{"formula": "rhombohedral BaTiO3", "sg": "R3m", "xc": "DFT (LDA)", "theoretical smallest valence-to-conduction band gap at the same k-point [eV]": 2.281, "experiment": "BaTiO3 (tetragonal, P4mm): smallest direct gap 3.05 eV (single crystal, 298 K, from k^2 extrapolation, optical absorption edge)"}
{"formula": "Ni3 Ru1 Si8", "sg": "Cmmm, No. 65", "xc": "DFT (PBEsol)", "ρ_calc [g/cm^3]": 5.160, "mean nearest-neighbor separation [angstrom]": 2.344, "cell parameter a [angstrom]": 7.742, "cell length b [angstrom]": 10.87, "lattice parameter c [angstrom]": 3.837, "average of the 8 shortest interatomic distances from the Ru site [angstrom]": 2.393}
{"formula": "O5 Sb1 Ta1", "sg": "Cmcm, No. 63", "xc": "SevenNet-l3i5 (machine-learned potential)", "volume [Å³/atom]": 14}
{"formula": "GePb3C3Sn", "sg": "Pmm2", "xc": "DFT (PBEsol)", "D(E) averaged from about 0.2 eV below to about 0.2 eV above EF [states/eV per atom]": 0.186}